formula  system  theory  remark  result
β-Si3N4(0001) slab carrying 6.0 OH and 6.0 NH surface groups per nm²  reaction EtOH → OEt* + H* (by O-H scission, opening one of the surface's Si-N bonds; EtOH = ethanol), A = 1.50 nm², P = 10 Pa  transition-state theory on optB88-vdW//r²SCAN+rVV10  r2SCAN+rVV10 missed its lab check on sticking probabilities; the slab has a lower form; with estimated vibrations  log10 of the rate constant of the reaction from the adsorbed state in s⁻¹ (250 °C) -8.6
amorphous SiO2 with 4.1 OH per nm²  reaction O-H* + SiH2I2 → O-SiHI2* + H2, 1.45 nm² cell, gas at 10 Pa  transition-state theory on optB88-vdW//r²SCAN+rVV10  r2SCAN+rVV10 missed its lab check on sticking probabilities; one patch of a glass that a learned potential made; the slab has a lower form; with estimated vibrations  log10 of the rate constant of the reaction from the adsorbed state in s⁻¹ (250 °C) -1.3
amorphous Al2O3 surface with an OH density of 7.2 nm⁻²  reaction O-[C4H12NSi]* + MoOCl4 → O-MoCl4(O[C4H12NSi])* at a full inhibitor layer of bis(dimethylamino)dimethylsilane (bound by SiMe2(NMe2)2 + H* → SiC4H12N* + C2H7N; 1.8 per nm²), A = 1.11 nm², P = 10 Pa  transition-state theory on optB88-vdW//r²SCAN+rVV10  not checked against measurements; from a constrained structure, not a true saddle; one patch of a glass that a learned potential made; the slab has a lower form; with estimated vibrations  log10 of the rate constant of the reaction from the adsorbed state in s⁻¹ (400 °C) 1.7